Computed values

PtHfSe2Te2 in C2/m, monoclinic by optB88-vdW → density of states within about 0.4 eV of the Fermi energy 0.257 states/eV per atom
L12 TiCo3 in Pm-3m, -2.4% biaxial strain in the (111) plane by r2SCAN (remark: doubtful) → density of states within about 0.2 eV of the Fermi energy 0.803 states/eV per atom, Fermi-surface average of vF 2.897 10⁵ m/s, spin polarization near the Fermi level -91.57 %, largest atomic spin magnetic moment 1.253 μB, E_strain 19.66 meV per atom, half-trace of the in-plane stress tensor (compression negative) -11.97 GPa
CdAg2GeS4 in I-42m, tetragonal, -1% uniaxial strain along [100] by PBEsol (remark: without LO-TO splitting) → highest-frequency Γ mode without LO–TO splitting 366 cm⁻¹
ordered Ba0.5Ca0.5Te in P4/mmm, tetragonal by r2SCAN → a-axis lattice constant 4.791 angstrom, cell parameter along the c axis 6.770 angstrom, theoretical density 4.622 g/cm3, ⟨dNN⟩ 3.385 angstrom